DFT results

When the reaction O-H* + HfCl4 → O-HfCl3* + HCl at a full inhibitor layer of bis(dimethylamino)dimethylsilane (bound by SiMe2(NMe2)2 + H* → SiC4H12N* + C2H7N; 2.0 per nm²) on amorphous TiO2 with 4.1 OH per nm² (1.46 nm² cell) is calculated with rev-vdW-DF2//r2SCAN+rVV10 (remark: not checked against measurements; one patch of a glass that a learned potential made; the separated products may be too high), the reaction energy including product desorption, relative to the separated reactants is -0.05 eV. When gaseous Me2O (name: dimethyl ether) is calculated with binary-encounter-Bethe (BEB) theory on Hartree-Fock orbitals with an ωB97M-V threshold (remark: not checked against measurements), the electron energy at the peak of the ionisation cross section is 83 eV. We ran HSE06 on r2SCAN geometries on an H atom (neighbours Zn at 1.65 Å (which has 3 O), In at 2.16 Å (4 O); nearest O at 2.81 and 2.87 Å) at an O vacancy holding one H (charge 0; as H on metal; the missing O was bonded to 1 In, 1 Ga and 1 Zn; nearest metals Zn at 1.9 Å, In at 2.2 Å, Ga at 2.9 Å, Zn at 3.3 Å and Zn at 3.7 Å) in a-InGaZnO (In:Ga:Zn = 1:3:2) (remark: a learned potential made the glass; this form is never the stable one in HSE06) and found that its s-orbital spin population in the atom's PAW sphere is 0.024 electrons. When gaseous RhMeCl2⁺ (doublet, cation of: dichloro(methyl)rhodium) is calculated with PBE0-D3(BJ)//ωB97X-D3(BJ) (remark: a ground state's spin is unsure), the electronic energy of the quartet relative to the doublet is -0.09 eV. We ran LAK + Boltzmann transport with a constant mean free path on HfGa2 (I41/amd) (r2SCAN structure) (remark: the same calculation in r2SCAN missed its lab check; a component's sign depends on the scattering that is assumed) and found that its low-field ordinary Hall constant at 295 K for a field applied along the a direction (positive if hole-like) is 0.422 ×10⁻¹⁰ m³/C, its low-field ordinary Hall coefficient RH at 295 K for B ∥ c is 0.078 ×10⁻¹⁰ m³/C and its ordinary RH at 295 K (low-field limit, directional average, negative if electron-like) is 0.307 ×10⁻¹⁰ m³/C. When the aqueous cleavage of the Si-O bond of SiF2-O in the ring SiF2O(SiH2O) (a cluster model of strained SiO2) by acid hydrolysis with H3O⁺ (3 further explicit waters, etchant at 1 mol/L, associative path) is calculated with ωB97M-V/SMD//B3LYP-D4 (remark: this method missed its lab check; rough, as its top isn't a saddle; probably too high, as the hydronium must stay beside the bond), the gas-phase electronic contribution to the activation free energy at 25 °C is -46.8 kJ mol⁻¹, the implicit solvation term in ΔG‡ (25 °C) is 27.2 kJ mol⁻¹, the ΔZPE‡ at 25 °C is 6.1 kJ mol⁻¹, the thermal enthalpy part of the Gibbs energy barrier at 25 °C is -0.2 kJ mol⁻¹ and the entropy correction (-TΔS) to the Gibbs activation energy at 25 °C is 50.9 kJ mol⁻¹. We ran DFT-r2SCAN on substitutional tungsten in Si (net magnetization 2 μB (q = 0), 1 μB (q = -1)) (remark: one charge would lose its carrier to a band) and found that its mass-weighted displacement ΔQ between charge states 0 and -1 is 0.55 amu^½ Å and its largest atom displacement on changing charge state, 0/-1 is 0.03 angstrom. We ran optB88-vdW//rev-vdW-DF2 on BCl* + H* → HCl* + B* on Mo(321) (remark: not checked against measurements) and found that its surface reaction energy ΔE, each adsorbate in its own cell is 2.01 eV. We ran r2SCAN + Landauer transport on the fluorine-containing Σ75 asymmetric boundary (3 4̄ 0)/(2 1̄1 10) (52.2° misorientation) in NiAl (CsCl type) (putative ground state, 3.25 solutes/nm²) (remark: this method missed its lab check on pure metals' clean boundaries; the solute changed the boundary's structure; a lower structure may exist; may not be converged) and found that its excess specific resistance relative to the clean boundary is 0.229 fΩ m², its AR is 0.951 fΩ m², its average reflection probability R for electrons incident from the (3 4̄ 0) grain is 49.3 %, its average reflection probability R for electrons incident from the (2 1̄1 10) grain is 49.7 % and its G/A (Landauer) is 0.5204 ×10¹⁵ S/m². We ran optB88-vdW//rev-vdW-DF2 on the reaction CH3CHCH* → CH3CCH* + H* on Si-terminated MnP-type RhSi(011) (axes b < a < c) (remark: the same calculation in rev-vdW-DF2 missed its lab check) and found that its energy barrier for the surface reaction from the adsorbed initial state is 1.17 eV. We ran r2SCAN+rVV10 on a C atom (bonded to 3 H and C; one of 3 alike) of intact adsorbed (2,4-dimethylpentadienyl)(ethylcyclopentadienyl)ruthenium on Ru(0001), with a quarter layer of O in hcp hollows (2×2) (coverage 0.99 per nm²) and found that its smallest bond length d(C–H) is 1.09 angstrom, its longest C-H bond distance is 1.10 angstrom, its interatomic distance between bonded C atoms is 1.50 angstrom and its z coordinate relative to the highest non-hydrogen atom of the slab without adsorbate is 2.4 angstrom. When Cu3SbS4 (Pmn21) (r2SCAN structure, axes c < b < a) is calculated with PBEsol + Boltzmann transport with a constant mean free path (remark: the same calculation in r2SCAN missed its lab check; its Fermi surface is small, so slight doping could change this greatly; it has a gap, or nearly one, in some functional, so may be no metal), the low-field ordinary Hall constant at 295 K for a field applied along the a direction (positive if hole-like) is 45.4 ×10⁻¹⁰ m³/C, the low-field Hall coefficient R0 for H ∥ b at T = 295 K is -31.4 ×10⁻¹⁰ m³/C, the low-field ordinary Hall coefficient RH at 295 K for B ∥ c is -127 ×10⁻¹⁰ m³/C and the ordinary RH at 295 K (low-field limit, directional average, negative if electron-like) is -37.7 ×10⁻¹⁰ m³/C. We ran PBEsol + Boltzmann transport with a constant mean free path on Sr₃Hg₂ intermetallic (P4/mbm) (DFT-r2SCAN optimised crystal structure) (remark: the same calculation in r2SCAN missed its lab check; a lower, magnetic state may exist; the mean Hall coefficient's sign depends on the scattering that is assumed) and found that its low-field ordinary Hall constant at 295 K for a field applied along the a direction (positive if hole-like) is -3.71 ×10⁻¹⁰ m³/C, its low-field ordinary Hall coefficient RH at 295 K for B ∥ c is 5.12 ×10⁻¹⁰ m³/C and its ordinary RH at 295 K (low-field limit, directional average, negative if electron-like) is -0.766 ×10⁻¹⁰ m³/C. When a surface Si atom (bonded to 3 O, and to O of the adsorbate; 1.8 Å below the adsorbate-free surface's top heavy atom) beside the adsorbed product of the step OH* + CF3COOH → O2CCF3* + H2O on amorphous SiO₂ with 4.1 OH groups/nm² (adsorbed at a surface density of 0.69 × 10¹⁴ per cm²) is calculated with r2SCAN on r2SCAN+rVV10 geometries (remark: one small patch, and a learned potential made the glass; the surface is metastable, as it has a lower form; the product may have lower forms), the ground-state Bader charge of Si is 3.23 e and the q_Bader(Si) with the core hole (hole charge included) is 3.49 e. When a Si atom (bonded to 4 C at 1.88 to 1.90 Å; 6.8 Å into the 4H-SiC from the interface) in a stack of nitrided SiO2 on 4H-SiC(11-20) is calculated with PBEsol ΔSCF on HSE06 geometries (remark: atoms' shifts narrowly missed their lab check; one small model of the interface; the frozen core made Si's shifts 12% too large in test molecules), the Si 2p chemical shift from the average binding energy in the bulk-like region of the 4H-SiC is -0.01 eV, the initial-state shift of the silicon 2p binding energy from its mean value inside the 4H-SiC is -0.01 eV and the ΔBE(Si 2p) from final-state screening (vs. 4H-SiC interior average) is 0.00 eV. When crystalline InGaZnO₄ (R3m) at a substitutional Nb doping level of 3.1×10²¹/cm³ (In-site fraction 25%) (crystal with Ga and Zn in separate layers, periodic array of neutral dopants, at the undoped r2SCAN lattice, site symmetry 3m) is calculated with DFT-r2SCAN (remark: not checked against measurements; another form is close in energy, and other methods may prefer it), the mean NN distance dNN of Nb is 2.116 angstrom, the min. NN distance of Nb is 2.109 angstrom, the maximum nearest-neighbour distance of Nb is 2.124 angstrom, the off-centre displacement of niobium is 0.04 angstrom, the magnetic moment per impurity atom is 1.55 μB and the mean undoped-host bond length at the substitution site is 2.188 angstrom. When acac loss from adsorbed SiI₃OC(CH₃)(CHC(CH₃)(O)), giving acac* + SiI₃*, on Co/Si-terminated CoSi(100) (acac: acetylacetonate) is calculated with harmonic transition-state theory on RPBE//rev-vdW-DF2 (remark: only an estimate, as no saddle converged; further bonds break past the saddle), the log10 of the reverse rate constant in s⁻¹ at 300 °C, per site at unit coverages is -2.6 and the log10 of the reactive sticking probability at 300 °C is -7.6. We ran HSE06 on r2SCAN geometries on InP (F-43m) with S on 3.12% of the P sites (6.1×10²⁰ cm⁻³) (periodic array of neutral dopants, at the undoped r2SCAN+rVV10 lattice, no spin-orbit coupling) (remark: this method missed its lab check; the Fermi level is uncertain; the sampled k-points may miss some valleys) and found that its Fermi level position above the VBM is 2.357 eV and its absorption-edge blueshift is 1.069 eV. We ran HSE06 (partly with r2SCAN force constants) + T-matrix and Boltzmann transport on zirconium substituting for indium in InAs (indium arsenide) (charge state +1, free-carrier scattering neglected, defect concentration 1 × 10²⁰ cm⁻³) (remark: the same calculation in r2SCAN missed its lab check on dopants that give free carriers; the defect's scattering is probably a little low) and found that its relative decrease in lattice thermal conductivity κL at 300 K is 38 % and its additional thermal resistivity at 300 K is 22 m K/kW. We ran DFT-r2SCAN on an O atom (bonded to 1 Al at 1.89 Å, 1 W at 2.01 Å and 1 Hf at 2.09 Å; bonded to the added Al; 2.0 Å into the monoclinic HfO2(010) from the electrode's outer plane) at Al on Hf's site (3.0 Å into the monoclinic HfO2(010) from the electrode's outer plane) in a stack of W(110)/m-HfO₂(010)/W(110) (+5.6 O/nm²) (remark: one small model of the interface) and found that its ground-state Bader charge of O is -1.38 e and its electron gain Δn at the core-hole site (bands within ~1 eV of EF) is -0.02. We ran r2SCAN molecular dynamics on one impact of a neutral 25 eV Cl atom on pristine W(110) (incidence along the surface normal, impact parameter 0.87 Å with respect to first-layer W and 0.84 Å with respect to W at 2.1 Å depth, surface temperature 0 K, depth counted downward from the top host atom) (remark: one trajectory, not a mean) and found that its rise in potential energy 0.7 fs into the simulation is -1.74 eV, its rise in potential energy 5.9 fs into the simulation is -2.76 eV, its rise in potential energy 11 fs into the simulation is -3.46 eV, its rise in potential energy 16.2 fs into the simulation is 1.27 eV, its rise in potential energy 20.7 fs into the simulation is 13.37 eV and its rise in potential energy 24.4 fs into the simulation is 7.26 eV. When the post-reaction complex for the gas-phase ligand metathesis Rh(CH₂CHCH₂)(CO)₂ + SiH₂Cl₂ → RhCl(CO)₂ + SiH₂ClCH₂CHCH₂ (multiplicity: singlet) is calculated with ωB97X-D3(BJ), the S − ΣS(free reactants) at 298 K, 1 bar is -168.2 J/(mol K) and the net Hirshfeld charge on the first reactant moiety is 0.29 e. When the aqueous oxidation of the Si-H bond of Si(OSiH3)3-H (a cluster model of silicon's native oxide) by H2O2 with H3O⁺ (3 further explicit waters, etchant at 1 mol/L, its parts already together, a second alternative to the lowest path found, multistep oxidation) is calculated with r2SCAN-D4/SMD//B3LYP-D4 (remark: this method missed its lab check), the ΔG‡ at 25 °C (maximum rise in G from the reactants or any prior minimum) is 84.6 kJ mol⁻¹. When S substituting for Ru at the Σ7 (321)[-111] symmetric tilt grain boundary in CsCl-type RuAl (one solute atom per 1.00 nm²) is calculated with DFT-r2SCAN (remark: not checked against measurements; the host has moments that may be an artifact), the ΔW_sep per solute atom (Rice-Wang), solute at the most stable site of either fracture surface, negative for embrittlement is -2.18 eV, the change in the Griffith work of interfacial separation due to the solute (most stable site on either fracture surface) is -0.35 J m-2 and the FS segregation energy of the solute from a substitutional site in bulk RuAl, minimum-energy site on either fracture surface (negative = bound) is -3.61 eV. When a Zn atom (bonded to 4 O; 3.66 Å from the defect) at interstitial H (charge +1; as a hydroxyl; nearest metals Zn at 2.3 Å, In at 2.6 Å, In at 2.8 Å, In at 2.9 Å and Zn at 3.2 Å) in In-Zn-O in the amorphous phase (In:Zn at. ratio 1:2) is calculated with HSE06 on r2SCAN geometries (remark: such values missed their lab check; a learned potential made the glass), the C_Q (e²qQ/h) of ⁶⁷Zn is 15.6 MHz. When the [Ce(HO₂)₂(OH)(H₂O)₃] species in an aqueous medium (capped trigonal prismatic, doublet, ligand bound by 2 O and 1 OH, protonated at O and coordinated O; ligand, in any protonation state: peroxide) is calculated with B3LYP-D4/C-PCM with 12 explicit outer waters, the mean cerium–ligand oxygen bond length is 2.439 angstrom, the mean bond length from Ce to the ligand's OH is 2.573 Å, the mean Ce–O(hydroxo) distance is 2.342 angstrom, the average Ce–OH₂ bond length is 2.610 angstrom, the number of solute–H···OH₂ hydrogen bonds to the outer waters is 8 and the number of solute–outer water hydrogen bonds with the solute as acceptor is 8. When an unsupported (100) nanosheet comprising 6 cationic layers of orthorhombic Pca21-ZrO₂ (polar axis along c, under -1.5% biaxial strain, clean surfaces) is calculated with r2SCAN+rVV10 (remark: not checked against measurements; the k-mesh can miss a band edge), the mean ionization potential (IP) of the top and bottom surfaces is 7.72 eV, the electron affinity referenced to the mean vacuum level of the two surfaces is 3.59 eV and the computed band gap Eg (counting any surface states) is 4.1 eV. We ran r2SCAN+rVV10 on the reaction Si-N + CH3OH → Si-OCH3 + H-N of one molecule with one Si-N bond in amorphous SiCN:H with a hydrogen content of 39 at.% (simulation cell Si₃₆N₂₂C₂₈H₅₄) (at one 1.77 Å bond picked as typical, with the attacked Si bonded to 1 N and 3 C, and the leaving N to 3 Si at angles of 113° and 119° to the bond, at the transition state) (remark: the glass is a bond-switching model) and found that its Bader charge on Si at the site of attack is 2.78 e, its partial charge (Bader) on the leaving N is -2.16 e, its Bader charge of the oxygen from the molecule is -1.29 e and its Bader charge q(H) of the transferred atom is 0.57 e. We ran r2SCAN+rVV10 on polar orthorhombic (Pca21) Hf0.5Zr0.5O2 with Ti on 6.25% of the cation sites ((001) film at 0% biaxial strain, one quasi-random Hf15Zr15Ti2O64 cell, uniform polarization reversal through the tetragonal structure) and found that its mean anion shift relative to the cation sublattice is 0.566 angstrom and its path-averaged Z* per anion is -1.96 e. When the gas-phase reaction BiBr3 + H2O → BiBr2(OH) + HBr is calculated with PBE0-D3(BJ)//ωB97M-V (remark: not checked against measurements; the saddle lies below the separated products; the barrier from the reactants' complex may be much higher), the ΔH^‡ at 298 K for one step, referenced to isolated reactants is 52.1 kJ mol⁻¹. When Mg on Al's site in a stack of amorphous Al2O3 between Ru(0001) electrodes (2.4 Å from the electrode's outer plane at interface 1, at a site bonded to 3 O + 2 Ru, 10.5×10¹³ per cm²) is calculated with LAK (remark: one site in one model; only its sign was checked against measurements), the electron injection barrier shift (positive = EWF increase) is 0.27 eV. When the surface dissociation step C₂H₅* + * → C₂H₄* + H* on Al/Rh-terminated RhAl(110) is calculated with rev-vdW-DF2 (remark: not checked against measurements), the surface reaction energy ΔE, each adsorbate in its own cell is -0.51 eV.